Computed values

According to r²SCAN, Ca on Ga's site next to interstitial F in wurtzite GaN (P63mc) (charge -2) has a Bader charge of Ga (one atom 3.6 Å from the defect's centre) of 1.62 e, a Bader charge of N (one atom 3.6 Å from the defect's centre) of -1.63 e and a Bader charge of Ga (one atom 4.1 Å from the defect's centre) of 1.60 e.